Calculated properties

Q: What does r2SCAN give for Ta₂Re₂Co₃ (P6/mmm, no. 191)?
A: The atomic volume is 13.8 A^3/atom.

Q: What does r2SCAN+U give for cobalt metaborate (CoB₂O₄) (P2₁/c, no. 14)?
A: The net magnetic moment μ is 0.00 Bohr magnetons per atom.